Computed values

We ran r2SCAN+rVV10 on bis(ethylcyclopentadienyl)ruthenium adsorbed on a full inhibitor layer of trimethoxy(phenyl)silane (bound by SiPh(OMe)3 → SiC8H11O2* + CH3O*; 1.1 per nm²) on TiN (100), bare (in-plane cell area 1.78 nm²) (remark: not checked against measurements) and found that its non-dissociative adsorption energy (negative if bound) is -1.04 eV.